Crystal	Symmetry	System	Theory	Remark	(PF/τ)_max (300 K) [×10¹⁰ W/(m K² s)]	(PF/τ)_max (600 K) [×10¹⁰ W/(m K² s)]	(PF/τ)_max (900 K) [×10¹⁰ W/(m K² s)]
monoclinic As4 Hf1 Ni3 Pd1 Ti1 Zr1	Pm, #6	valence-band holes	r²SCAN with spin–orbit coupling	The undoped crystal's own electrons and holes change the coefficient by 10 μV/K or more up to 10²⁰ per cm³ at 300 K, up to 10²¹ at 600 K and up to 10²¹ at 900 K, and the second set's often at heavier doping and lower temperature too. Those values, of which some even have their sign reversed, hang on the overlap, and on giving electrons and holes the same relaxation time. r2SCAN can close a real gap. HSE06 gives these bands no gap	3.9	3.7	1.5